the Ni adatom on free-standing monolayer GeS (puckered) was studied in HSE (remark: the same atoms are lower as another defect; such sites, shapes and spins missed their lab check), where its h_Ni above the outer atomic plane (q = 0) equals 0.23 Å, its Q_B(Ni) at q = 0 equals 0.12 e, its net spin polarization N_↑ − N_↓ in the -1 charge state equals 1 Bohr magnetons, its Ni–S bond length to the nearest neighbor (q = -1) equals 2.21 Å, its Q_B(Ni) at q = -1 equals 0.11 e and its net spin polarization N_↑ − N_↓ in the -2 charge state equals 0.0 Bohr magnetons.